DFT results

LAK on r²SCAN geometries run on Ga-Zn-O in the amorphous phase (Ga:Zn at. ratio 2:1), O atom (neighbours Ga at 1.79 Å (which has 4 O), Ga at 1.85 Å (3 O), Zn at 1.95 Å (4 O); 2.83 Å from the defect) at an O vacancy holding one H (charge 0; as H on metal; the missing O was bonded to 2 Ga and 1 Zn; nearest metals Ga at 1.8 Å, Ga at 2.1 Å, Zn at 2.4 Å, Ga at 3.6 Å and Ga at 3.6 Å) (remark: a learned potential made the glass; it may ionize in a larger cell; this form is never the stable one in HSE06) finished: s-projected atomic spin population (PAW sphere) = 0.007 electrons, l = 1 projected spin population in the atom's PAW augmentation sphere = 0.040 electrons
r2SCAN meta-GGA run on amorphous In-Ga-Zn oxide (In:Ga:Zn = 5:1:6), In atom (neighbours O at 2.04, 2.10, 2.13, 2.15 and 2.28 Å; nearest metal Zn at 2.91 Å; 2.52 Å from the defect) at interstitial H (charge 0; as H on metal; nearest metals Zn at 1.7 Å, In at 2.5 Å, Zn at 3.1 Å, In at 3.1 Å and In at 3.3 Å) (remark: a learned potential made the glass; the structure isn't a minimum in HSE06; this form is never the stable one in HSE06) finished: s-projected atomic spin population (PAW sphere) = -0.003 electrons, l = 1 projected spin population in the atom's PAW augmentation sphere = 0.002 electrons, d spin density integrated over the atom's PAW sphere = 0.005 electrons
HSE06 on r²SCAN geometries run on amorphous In-Ga-Zn oxide (In:Ga:Zn = 1:1:2), O atom (neighbours Zn at 1.99 Å (which has 4 O), Zn at 2.06 Å (4 O), In at 2.10 Å (5 O), In at 2.12 Å (4 O); 2.98 Å from the defect) at an O vacancy holding one H (charge 0; as H on metal; the missing O was bonded to 1 In and 3 Zn; nearest metals Zn at 1.7 Å, In at 1.9 Å, Zn at 2.1 Å, Zn at 2.6 Å and Zn at 3.5 Å) (remark: a learned potential made the glass; it may ionize in a larger cell; this form is never the stable one in HSE06) finished: s-projected atomic spin population (PAW sphere) = 0.006 electrons, l = 1 projected spin population in the atom's PAW augmentation sphere = 0.043 electrons
LAK on r²SCAN geometries run on low-density amorphous structure of InGaZnO₄ at 4.75 grams per cubic centimetre, O atom (neighbours Ga at 1.85 Å (which has 4 O), Zn at 1.91 Å (3 O), Ga at 1.92 Å (3 O); 3.11 Å from the defect) at an O vacancy holding two H (charge +1; as H2; the missing O was bonded to 1 Ga and 2 Zn; nearest metals Ga at 1.8 Å, Zn at 2.6 Å, Zn at 2.8 Å, In at 3.1 Å and Ga at 3.7 Å) (remark: a learned potential made the glass; the structure isn't a minimum in HSE06; this form is never the stable one in HSE06) finished: s-projected atomic spin population (PAW sphere) = 0.011 electrons, l = 1 projected spin population in the atom's PAW augmentation sphere = 0.070 electrons